First-principles data

Formula, Symmetry, Functional, Result
Zn₅AgNi₄, P4/mmm, r2SCAN, closest Ni–Zn contact distance 2.48 Å; nearest-neighbour Ag–Ag distance 2.72 Å
CaPdGa2Al4, P4/mmm, r2SCAN, nearest-neighbour Ga–Ga distance 2.45 Å; closest Pd–Al contact distance 2.55 Å; closest Ca–Ga contact distance 3.21 Å
Co₃Zr₂Ge₂, R3m, r2SCAN, closest Zr–Co contact distance 2.51 Å; closest Co–Ge contact distance 2.53 Å
Al₄Pd₂YCa, Amm2, r2SCAN, closest Pd–Al contact distance 2.55 Å; closest Ca–Pd contact distance 2.86 Å; closest Y–Pd contact distance 2.87 Å
HgY₂I₆, P3̄1m, r2SCAN+rVV10, closest Y–I contact distance 3.03 Å; closest Hg–I contact distance 3.69 Å
Ag₃Sb₄S₈, C2/m, r2SCAN, closest Ag–S contact distance 2.67 Å; closest Sb–S contact distance 2.69 Å
Ga₂MgLa₈, Immm, r2SCAN, nearest-neighbour La–La distance 2.95 Å; closest La–Ga contact distance 3.25 Å; closest La–Mg contact distance 3.48 Å
Al₁₈W₂Mg₃, Fd3̄m, r2SCAN, closest W–Al contact distance 2.59 Å; nearest-neighbour Al–Al distance 2.69 Å; closest Mg–Al contact distance 3.11 Å; nearest-neighbour Mg–Mg distance 3.16 Å
Co₂Y₅, C2/c, r2SCAN, closest Y–Co contact distance 2.66 Å
Fe3(SO4)4·2H2O, P21/c, r2SCAN+U, closest H–O contact distance 0.97 Å; closest S–O contact distance 1.46 Å; closest Fe–O contact distance 1.96 Å
Ir₂Zr₂Mg, P4/mbm, r2SCAN, closest Zr–Ir contact distance 2.73 Å; closest Mg–Ir contact distance 2.99 Å
Yb3SbIBr2, P4/mmm, r2SCAN+rVV10, closest Yb–Br contact distance 2.99 Å; closest Yb–Sb contact distance 2.99 Å; closest Yb–I contact distance 3.06 Å